| crystal | symmetry | case | theory | remark | result |
|---|---|---|---|---|---|
| layered hexagonal ZnO doped with 4.17 cat% Cd, held flat | - | zero external stress, random alloy modelled by one Zn$_{46}$Cd$_{2}$O$_{48}$ SQS | r2SCAN+rVV10 | the same calculation in HSE06 missed its lab check | calculated band gap (counting any defect levels) 1.4 eV |
| Al | Fm-3m | Si on Al's site at the intrinsic stacking fault on (111), relative to its site in the bulk | PBEsol on rescaled r2SCAN geometries (VASP) | not checked against measurements | site energy (1.2 Å from the fault's middle, in hexagonal stacking) -0.036 eV; site energy (3.5 Å from the fault's middle, in cubic stacking) -0.003 eV |
| zinc-blende InP | F-43m | Ca on In's site | r2SCAN+rVV10 | - | unpaired electrons (charge 0) 1; unpaired electrons (charge -1) 0.0; local moment on the Ca atom (charge 0, in its PAW sphere) 0.03 μB |
| free pair of neutral chlorine and technetium atoms | - | minimum-energy electronic state among those found | scalar-relativistic r2SCAN | - | energy of the next electron configuration found above the lowest (1.5 Å apart) 0.28 eV; energy of the next electron configuration found above the lowest (1.6 Å apart) 0.18 eV; energy of the next electron configuration found above the lowest (1.8 Å apart) 0.22 eV; energy of the next electron configuration found above the lowest (2 Å apart) 0.19 eV |
| (21-30) 180° domain wall in wurtzite AlP | - | IDB* inversion domain boundary, kinks every 2½ unit cells, wall step by motion of these kinks, biaxial strain of +3% normal to the c axis | HSE06 on r2SCAN+rVV10 geometries | not checked against measurements; small changes of the gap are unreliable | calculated band gap (of a single domain, on the supercell's k-mesh) 2.4 eV; calculated band gap (with the walls, on the supercell's k-mesh) 2.3 eV; valence band edge relative to a single domain's 0.07 eV; conduction band edge relative to a single domain's 0.00 eV |
| HfO$_{2}$ (polar orthorhombic Pca2₁) doped with Be on 3.12% of the cation sublattice and charge-balanced by vacancies on 1.56% of O sites | - | zero external stress, random alloy modelled by one Hf$_{31}$BeO$_{63}$ SQS | r2SCAN+rVV10 | - | volume per cation site 33.13 Å³; mean polar displacement of the anions from their fluorite sites 0.267 Å |
| short-circuited SrMoO$_{3}$/PbTiO$_{3}$/SrMoO$_{3}$ (001) capacitor with a tetragonal P4mm film and SrO-terminated electrodes | - | 17 cation planes thick, ending in TiO2, cubic perovskite SrMoO3 strained to fit the film, abrupt single-domain model, at the interface that the polarization points away from | r2SCAN+rVV10 | not checked against measurements | distance from the film's outermost cations to the electrode's first plane 2.10 Å; buckling of the electrode's first plane 0.33 Å; Bader charge of the nearer half of the electrode 3.17 e/nm²; mean Bader charge of the film's outermost O -1.29 e; greatest height of the film's O beyond its outermost cations 0.27 Å |
| isolated Ru atom on defective free-standing ML 1T-HfSe$_{2}$ (one V_Se, upper Se sublayer) | - | initial adsorption site, atom arriving from below | r2SCAN+rVV10 | - | Bader charge of Ru -0.65 e; Hirshfeld moment of Ru 0.00 μB; net spin moment 0 μB; shortest Ru-Se distance 2.44 Å; shortest Ru-Hf distance 2.59 Å |
| reaction Ru(C2H5)Cp(CO)2* + O* → Ru(cyclo[CCHCHCHCH])(C2H5)(CO)2* + OH* on Ru(0001) precovered with 7.5 O per nm² | - | slab area 1.59 × 10⁻¹⁴ cm² per cell | RPBE//rev-vdW-DF2 | the clean surface's cell may differ in width | energy of the transition state less that on the clean surface, both relative to the gas 1.02 eV |
| ScAl7N8 | Cm | Co on Sc's site, an ordered alloy | hybrid DFT (HSE06) | this method missed its lab check on levels | zero phonon line (electron capture at charge 0) 3.04 eV; relaxation energy (electron capture at charge 0) 0.62 eV; mean phonon energy (electron capture at charge 0) 89 meV; lower bound on the Huang Rhys factor (electron capture at charge 0) 7.0; classical barrier to nonradiative capture (electron capture at charge 0) 2.34 eV; emission peak if radiative (electron capture at charge 0) 2.42 eV |
| HfO$_{2}$ (polar orthorhombic Pca2₁) doped with Gd on 6.25% of the cation sublattice and charge-balanced by vacancies on 1.56% of O sites | - | (001) thin film under -3% biaxial strain, one quasirandom Hf$_{30}$Gd$_{2}$O$_{63}$ supercell | DFT (r2SCAN) | not checked against measurements | lattice constant a 5.109 Å; lattice constant b 4.898 Å; lattice constant c 5.196 Å |
| ζ-Nb$_{2}$O$_{5}$ | - | tin dopant on a niobium site (Sn$_{\mathrm{Nb}}$) | r2SCAN with HSE06 band edges | this method missed its lab check | highest stable charge 1 e; lowest stable charge -1 e |